crystal, symmetry, case, method, remark, result
Al2Ta5ZrC4, "P-3m1, No. 164", -, mTASK, -, mean density of states in a window of roughly ±0.4 eV centred on EF 0.218 states/eV per atom
HfZrAuAg, P4mm, "neutral Hf vacancy, 32-atom cell", OFR2, -, mean density of states in a window of roughly ±0.4 eV centred on EF 0.602 states/eV per atom
Pd5Si, Cmcm, "neutral Pd vacancy (next to 11 Pd and 1 Si), 36-atom cell", HSE06, -, mean density of states in a window of roughly ±0.4 eV centred on EF 0.460 states/eV per atom
AlMoV6, "Pm-3, No. 200", "neutral missing aluminum atom (Va_Al), 32-atom supercell", HSE06, -, mean density of states in a window of roughly ±0.4 eV centred on EF 0.835 states/eV per atom
Ca6VO8, I4/mmm, -, PBEsol, "doubtful: the average over energy may be far from the value at the Fermi level itself, and can even change the other way", mean density of states in a window of roughly ±0.4 eV centred on EF 0.270 states/eV per atom
Zn4Pd2Pt3, "P-3m1, No. 164", "neutral missing zinc atom (V_Zn) (next to 3 Pd, 4 Pt and 1 Zn), 36-atom supercell", r²SCAN, -, mean density of states in a window of roughly ±0.4 eV centred on EF 0.327 states/eV per atom
Nb6Mo5Rh, C2/m, -, r²SCAN, -, mean density of states in a window of roughly ±0.4 eV centred on EF 0.566 states/eV per atom
GaZnMg6, "I4/mmm, No. 139", "thallium dopant on a gallium site (Tl_Ga), 1 out of 5", PBEsol, doubtful, mean density of states in a window of roughly ±0.4 eV centred on EF 0.377 states/eV per atom
GaCu4Y5, "P4/mmm, No. 123", -, LDA, -, mean density of states in a window of roughly ±0.4 eV centred on EF 0.780 states/eV per atom
FeTeSe, "P2/m, No. 10", -, PBEsol, -, mean density of states in a window of roughly ±0.4 eV centred on EF 0.429 states/eV per atom
FeMn2V3, "P4/mmm, No. 123", "nickel dopant on a manganese site (Ni_Mn), 1 out of 8", r²SCAN, "doubtful: the average over energy may be far from the value at the Fermi level itself, and can even change the other way", mean density of states in a window of roughly ±0.4 eV centred on EF 0.605 states/eV per atom
AlCu5Co2, "R-3m, No. 166", -, r²SCAN, -, mean density of states in a window of roughly ±0.4 eV centred on EF 0.455 states/eV per atom; spin polarization near EF -36.74 %; maximum local spin moment 1.963 Bohr magnetons